{"formula": "LaRuSn", "case": "(001) film, about 10 Å thick (on the ordered crystal's own axes), with Ce for the outermost La", "xc": "HSEsol", "density of states N(E) averaged over approximately EF ± 0.2 eV [states/eV per atom]": 0.447}
{"formula": "ZrNi2Sn(110) surface", "sg": "Fm-3m, cubic", "case": "6.6 Å slab", "xc": "GGA-PBEsol", "density of states N(E) averaged over approximately EF ± 0.2 eV [states/eV per atom]": 0.879}
{"formula": "Nd2Cu2Cd", "sg": "Cmmm, orthorhombic", "xc": "HSE", "density of states N(E) averaged over approximately EF ± 0.2 eV [states/eV per atom]": 0.675, "electron spin polarization in an energy window around EF [%]": 23.98, "largest single-site spin moment (m_max) [μB]": 3.147}
{"formula": "PdNi4Cu4", "sg": "I4/mmm", "xc": "PBEsol+SOC", "density of states N(E) averaged over approximately EF ± 0.2 eV [states/eV per atom]": 1.183, "largest single-site spin moment (m_max) [μB]": 0.288, "maximum magnitude of the site-projected orbital moment [μB]": 0.029}